Computed values

* rutile SnO2 (P42/mnm), Cr on Sn's site, in its lowest form at each charge: HSE (remark: the supercell may bias an open shell's anisotropy; not checked against measurements) slope of the defect formation energy versus biaxial strain in the (001) plane (tensile positive) for charge state 0 121 meV/%, ∂E_form/∂ε for [100] uniaxial loading with free lateral relaxation, tensile strain positive, charge 0 25 meV/%
* otherwise H-terminated 4H-SiC(11-20), reaction AlCl3(g) → AlCl2* + Cl* (dissociative adsorption; AlCl2 goes to the C atom and Cl to the Si atom) at two bonded surface atoms (bare Si and bare C), lateral cell size 1.07 nm²: r2SCAN+rVV10 (remark: the saddle covers only a later part of the step) Δμ_z per cell at the TS relative to the surface before reaction (z along the outward normal) -0.51 e Å
* amorphous InGaZnO4 generated with a cooling rate of 3 K/ps, Zn atom (bonded to 4 O; to 5 O without the defect; 2.31 Å from the defect) at an O vacancy (charge +2; the missing O was bonded to 2 Ga and 2 Zn; nearest metals Ga at 2.1 Å, Zn at 2.2 Å, Zn at 2.3 Å, Ga at 2.4 Å and In at 3.4 Å): r²SCAN (remark: such values missed their lab check; a learned potential made the glass; the sign means little, as η is near 1) ⁶⁷Zn quadrupolar coupling constant C_Q -17.0 MHz, quadrupolar asymmetry parameter η_Q 0.90
* (101)-oriented alpha-cristobalite SiO2 with a silanol number of 4.9 OH/nm2 (all single silanols), reaction O-SiMe(NMe2)2* + H2O → O-SiMe(NMe2)(OH)* + HNMe2 (co-reactant's ligand exchange; following O-H* + SiMe(NMe2)3 → O-SiMe(NMe2)2* + HNMe2; the grafted Si is bonded to one O of the surface), lateral cell size 1.63 nm²: HSE06-D3(BJ)//r2SCAN+rVV10 computed thin-slab band gap including surface states before the reaction 4.97 eV, vacuum-referenced highest occupied level of the unreacted slab -5.79 eV, E_LUMO − E_vac of the slab before reaction -0.83 eV, computed thin-slab band gap including surface states after the reaction and removal of any gaseous product 5.26 eV, post-reaction HOMO level of the slab relative to E_vac (any gaseous by-product removed) -6.28 eV, slab LUMO energy relative to vacuum after the reaction step (any gaseous product removed) -1.02 eV
* near-interfacial O_i defect in the SiO2-on-4H-SiC(1-100) structure, 0.1 Å inward from interface 2 in amorphous SiO2, bonded to 1 C + 2 Si at q = +2 and to 2 Si at q = -2: HSE (remark: one site in one model; shallow levels aren't counted; its rebonding leaves an atom further out short of a bond; its depth differs with its charge) equilibrium defect charge at E_F − E_V = 0, referenced to the 4H-SiC valence band 2 e, defect charge state with the Fermi level at the conduction band edge of 4H-SiC -2 e
* bare Pnma-NiSi(010) (shortest cell edge along b), N atom (bonded to 2 C and Zr, and to Si of the surface; one of 2 alike) of intact adsorbed ZrCp(NMe2)3, coverage 0.44 × 10¹⁴ cm⁻²: RPBE ΔSCF on r2SCAN+rVV10 geometries (remark: not checked against measurements; the thin slab distorts; the surface is metastable, as it has a lower form; partly dissociated, with a bond stretched by over 18%) core-level N 1s binding-energy shift (relative to N bonded to 2 C and Zr in gaseous ZrCp(NMe2)3, a mean over 3 such atoms, after adding the adsorbate-free surface's work function) 0.72 eV
* the aqueous cleavage of the Si-N bond of Si(OH)3-NH2 (a cluster model of silicon nitride) by HF2⁻, 2 further explicit waters, etchant at 1 mol/L, associative path: ωB97M-V/C-PCM//B3LYP-D4 (remark: this method missed its lab check; the change with temperature is unreliable; ωB97M-V's Si-N barriers are far below those from measured etch rates) log10 of the Eyring rate constant per bond (s⁻¹) at 80 °C and 1 M etchant 4.5
* CaMgSi2O6 glass, reaction Mg-O + HF → Mg-F + H-O of one molecule with one Mg-O bond, for a single typical 1.97 Å bond, target Mg 4-fold coordinated by O, leaving O attached to 1 Si and 2 Mg at 112° and 125° to the bond: rev-vdW-DF2 on r2SCAN+rVV10 geometries (remark: the same calculation in r2SCAN+rVV10 missed its lab check on reaction energies; a learned potential made the glass; other bonds change too; the search is unsure in glasses with a metal; the molecule falls apart with no barrier; the attacked bond doesn't fully break) energy of reaction from the separated gas molecule and glass, negative when energetically favored -0.15 eV
* TiN (Fm-3m), A step (close-packed, with a square microfacet) on the N-ended (111) surface, unreconstructed, one layer high, from the vicinal (223) surface with terraces 12.0 Å wide, lowest-energy edge termination in PBEsol at midway chemical potentials, whose least coordinated atom is N with 3 neighbours, with 0.33 fewer N atoms per period than the crystal and its terraces would have: r2SCAN+rVV10 on rescaled PBEsol geometries (remark: this method missed its lab check; a single point with large forces left, so relaxing it would change the energy; the unreconstructed terrace may be unstable against steps) formation energy per step period at the chemical potential of elemental nitrogen -6 meV
* α-quartz GeO2 (P3121, #152), sulfur substituting for oxygen, charge +1, spin 1/2, about C1 symmetry, nucleus: O with 2 Ge at 1.73 to 1.75 Å, 3.02 Å from the atom with the most spin: DD-PBE0 on HSE06 geometries (remark: a lower, rearranged state exists) ¹⁷O A_iso -5.33 MHz, uniaxial hyperfine constant b of the oxygen-17 nucleus (A∥ = a + 2b) -4.65 MHz, ¹⁷O quadrupole coupling constant -7.41 MHz, integrated spin magnetization in the atom's Voronoi volume 0.025 electrons
* reaction AlH(CH3)2* → AlH(CH3)* + CH3* on Al-terminated RuAl(100) precovered with 2.5 acac per nm², 1.61 nm² cell, acac: acetylacetonate: rev-vdW-DF2 (remark: the layer rearranges into a higher form than its reference, and a lower one may exist) Al–C distance in the transition state, breaking bond 3.63 Å, imaginary frequency of the transition state (magnitude, rigid slab) 183 cm⁻¹, net QTAIM charge on the adsorbate in the transition state -0.59 e, ΔE_ZPE‡ for the forward reaction -0.03 eV
* InN (P63mc) with S on 1.39% of the N sites (4.5×10²⁰ cm⁻³), periodic array of neutral dopants, at the undoped r2SCAN lattice, no spin-orbit coupling: TASK on r2SCAN geometries (remark: not checked against measurements) electron–dopant scattering potential (rms matrix element × cell volume) for states 0.37 Å⁻¹ apart and 0.90 eV from the band edge 36 eV Å³
* gas-phase dissociative ionization e⁻ + MgCp2 → MgCp + Cp⁺ + 2 e⁻: CCSD(T)//ωB97X-D3(BJ) (remark: not checked against measurements) thermochemical onset at 0 K 11.92 eV
* amorphous In-Ga oxide (In:Ga = 2:1), In atom (with a share of the trapped electrons; neighbours O at 2.13, 2.16, 2.19, 2.35 and 2.37 Å; nearest metal In at 3.14 Å; 1.92 Å from the defect) at an O vacancy (charge 0; the missing O was bonded to 4 In; nearest metals In at 1.7 Å, In at 1.9 Å, In at 2.3 Å, In at 2.4 Å and Ga at 3.5 Å): LAK ΔSCF on r2SCAN geometries (remark: not checked against measurements; a learned potential made the glass; it may ionize in a larger cell) In 3d XPS binding energy shift vs. the mean over In atoms in the defect-free film -0.47 eV
* nonpolar orthorhombic Pbcn polymorph of HfO2 at an Pr cation fraction of 6.25% and a compensating O-vacancy site fraction of 1.56%, zero external stress, random alloy modelled by one Hf30Pr2O63 SQS: r²SCAN (remark: not checked against measurements) relative energy (polar Pca2_1 phase = 0) 40.4 meV per formula unit
* In2O3 in the amorphous phase, In atom (with a share of the trapped electrons; neighbours O at 2.14, 2.17, 2.19, 2.21 and 2.32 Å; nearest metal In at 3.00 Å; 2.94 Å from the defect) at interstitial H (charge -1; as a hydroxyl; nearest metals In at 2.3 Å, In at 2.6 Å, In at 2.7 Å, In at 2.9 Å and In at 3.0 Å): HSE06 on r2SCAN geometries (remark: such values missed their lab check, which had only other elements; a learned potential made the glass; metals trap two of the electrons, and in HSE06 such forms are almost never as stable as charge +1; includes a lasting rearrangement of the glass) ¹¹⁵In nuclear quadrupole coupling constant (C_Q) -146 MHz, quadrupolar asymmetry parameter η_Q 0.84
* cubic BN, manganese substituting for boron, charge 0, spin 2, about D2d symmetry, nucleus: B with 4 N at 1.54 to 1.58 Å, 2.6 Å from the atom with the most spin, mean of 8 alike: HSE (remark: the ground state is unsure; the sign means little, as η is near 1) C_Q(¹¹B) -0.24 MHz, electric field gradient asymmetry parameter 0.97
* Mo-O bond breaking by F⁻(aq) in MoO3 modeled as a MoO2(OH)-OMoO2OH cluster, no additional explicit waters, 1 M etchant, path with the incoming group binding the metal first: ωB97M-V/SMD//B3LYP-D4 (remark: this method missed its lab check; the vibrations don't confirm a saddle; includes the metal's uptake of water; the metal may hold too few waters; with so few waters the separated reactants lie too high, so the etchant seems too reactive; forms with a further bridge, which can be much lower, were left out) Gibbs energy of the Mo–O cleavage transition state (TS2) at 25 °C measured from the reactants at infinite separation -79.0 kJ/mol
* reaction Mo((CH3)3CN)2(N(CH3)2)2* → Mo(CH3C(CH2)(CH3)N)((CH3)3CN)(N(CH3)2)2* + H* on Si-terminated tetragonal MoSi2(112) precovered with 3.6 I per nm², lateral cell area: 1.65 nm²: RPBE//rev-vdW-DF2 (remark: the barrier may be too high, as the path starts above the reactants' lowest state; it binds differently on the clean surface) ΔE_TS relative to the clean surface (gas-phase reference for both) 2.26 eV
* reaction Ru(PhEt)(chd)* → Ru(cyclo[C(CH2CH2)CHCHCHCHCH])(chd)* + H* on Ru(10-15), PhEt: ethylbenzene, chd: 1,3-cyclohexadiene: harmonic transition-state theory on optB88-vdW//rev-vdW-DF2 (remark: the same calculation in rev-vdW-DF2 missed its lab check on barriers; a bond is so stretched that an adsorbate may be little more than its pieces; an adsorbate's ring lies on the surface, and has nearly left its metal) 200 °C forward rate constant, log10(k/s⁻¹) 7.2, 300 °C forward rate constant, log10(k/s⁻¹) 8.1, 400 °C forward rate constant, log10(k/s⁻¹) 8.7
* amorphous 1:4:1 indium-gallium-zinc oxide, O atom (bonded to 2 Ga and 1 Zn; 3.56 Å from the defect) at interstitial H (charge -1; as a hydroxyl; nearest metals Ga at 2.4 Å, Ga at 2.5 Å, Ga at 2.6 Å, Ga at 3.0 Å and In at 3.1 Å): HSE06 on r2SCAN geometries (remark: such values missed their lab check; a learned potential made the glass; metals trap two of the electrons, and in HSE06 such forms are almost never as stable as charge +1) C_Q(¹⁷O) 4.79 MHz
* hydroxylated monoclinic HfO2(-111), with 2.3 terminal OH and 2.3 bridging OH per nm², surface O atom (bonded to 3 Hf, and to W of the adsorbate; 1.4 Å below the adsorbate-free surface's top heavy atom) beside the adsorbed product of the step O-W(NtBu)2(NMe2)* + H2O → O-W(NtBu)2(OH)* + HNMe2 (earlier: W(NtBu)2(NMe2)2 binds at O-H and loses NMe2 as HNMe2), coverage 0.76 per nm²: PBEsol ΔSCF on r2SCAN+rVV10 geometries (remark: its lab check passed, but had no case like this; the product may have lower forms) E_B(O 1s) (adsorbate-free surface E_vac = 0, calibrated to one experimental line) 535.46 eV, binding energy offset of the oxygen 1s photoemission peak from the substrate's own peak 0.11 eV
* zincblende Si0.5Ge0.5, complex of antimony substituting for silicon and a vacancy on the silicon sublattice, ordered compound, not a random alloy, M_tot(q = +1) = 0 μB, M_tot(q = 0) = 1 μB: HSE06 + one-dimensional multiphonon theory (remark: the same atoms are lower as another defect; the spin is unsure; such values missed their lab check badly, and real capture can be far faster) direct NMP hole capture cross section, 300 K, charge state 0 6.3e-15 cm², direct NMP hole capture cross section, 150 K, charge state 0 1.5e-15 cm², direct NMP hole capture cross section, 450 K, charge state 0 1.1e-14 cm², direct multiphonon rate coefficient for hole capture at T = 300 K into the defect with initial charge q = 0 1.1e-07 cm³/s, activation energy of the hole capture cross section near 300 K for charge state 0 0.04 eV
* gas-phase formation of WOBrF3 and HF from WOF4 and HBr by protonolysis: PW6B95-D3(BJ)//ωB97X-D3(BJ) (remark: the same calculation in ωB97M-V missed its lab check on transition metals' reaction enthalpies) enthalpy of reaction at 298 K 23.6 kJ/mol